Computed values

crystal, case, method, remark, thermodynamic transition level ε(+3/+1) relative to the valence band maximum of amorphous ZrO2 [eV]
oxygen-vacancy–hydrogen complex near the interface of an amorphous ZrO2 film on amorphous Al2O3, distance from interface 1 into the amorphous Al2O3: 0.1 Å, r²SCAN, one site in one model; the passivant doesn't stay bonded at the defect; includes a wider rearrangement of the stack; its depth differs with its charge; the same calculation in HSE06 missed its lab check, 2.55